Calculated properties

Within revTPSS, gamma-Si₃N₄ is found to have an energy at which optical absorption first reaches 10 per micrometre of 5.790 eV, a reflectance R at λ = 589 nm of 16.15 %, a n at 589 nm of 2.344, a 589 nm extinction coefficient of 0.000, a n at 193 nm of 3.056 and a 193 nm extinction coefficient of 0.356. In experiments on Si3N4 (phase not stated), the refractive index is 2 (at 500 nm).
Within HSE06, Li₂CuSbS₄ (space group Pc, monoclinic) (-2% (001) biaxial strain) is found to have an energy at which optical absorption first reaches 10 per micrometre of 2.505 eV, a reflectance R at λ = 589 nm of 22.33 %, a n at 589 nm of 2.792, a 589 nm extinction coefficient of 0.006, a n at 193 nm of 2.506 and a 193 nm extinction coefficient of 0.767.
Within r²SCAN, ZrSnSi₂O₈ (space group I4̄, tetragonal) (+3% (001) biaxial strain) is found to have an energy at which optical absorption first reaches 10 per micrometre of 4.006 eV, a reflectance R at λ = 589 nm of 12.47 %, a n at 589 nm of 2.092, a 589 nm extinction coefficient of 0.000, a n at 193 nm of 2.341 and a 193 nm extinction coefficient of 0.440.
MoO3-II (space group P21/m) (+4.5% shear strain between [100] and [010]) was studied in B1WC, where its energy at which optical absorption first reaches 10 per micrometre equals 4.255 eV, its reflectance R at λ = 589 nm equals 17.47 %, its n at 589 nm equals 2.436, its 589 nm extinction coefficient equals 0.000, its n at 193 nm equals 1.867 and its 193 nm extinction coefficient equals 1.716. Measurements on unstrained MoO3 (Pnma) find a refractive index of 2.3.
Within r²SCAN, Ag₂AsOF₅ (space group Imm2, orthorhombic) (+2% biaxial strain parallel to (001), zero out-of-plane strain) is found to have an energy at which optical absorption first reaches 10 per micrometre of 5.669 eV, a reflectance R at λ = 589 nm of 5.276 %, a n at 589 nm of 1.596, a 589 nm extinction coefficient of 0.027, a n at 193 nm of 1.719 and a 193 nm extinction coefficient of 0.268.
Within PBEsol, K₂Li₄SbAs (space group Pmm2, orthorhombic) (+2.25% biaxial strain parallel to (001), zero out-of-plane strain) is found to have an energy at which optical absorption first reaches 10 per micrometre of 2.054 eV, a reflectance R at λ = 589 nm of 33.06 %, a n at 589 nm of 3.612, a 589 nm extinction coefficient of 0.560, a n at 193 nm of 0.719 and a 193 nm extinction coefficient of 1.398.
Y₂ZnSnO₆ (space group C2/m, monoclinic) (under 7.5 GPa pressure) was studied in HSE06, where its energy at which optical absorption first reaches 10 per micrometre equals 6.344 eV, its reflectance R at λ = 589 nm equals 10.67 %, its n at 589 nm equals 1.970, its 589 nm extinction coefficient equals 0.000, its n at 193 nm equals 2.552 and its 193 nm extinction coefficient equals 0.178.
Within rMS-RPBEl, Pb2AlTaO6 (space group P4/mmm) (on the lattice of Pb2FeTaO6) is found to have an energy at which optical absorption first reaches 10 per micrometre of 3.368 eV, a reflectance R at λ = 589 nm of 21.51 %, a n at 589 nm of 2.730, a 589 nm extinction coefficient of 0.000, a n at 193 nm of 1.881 and a 193 nm extinction coefficient of 1.880.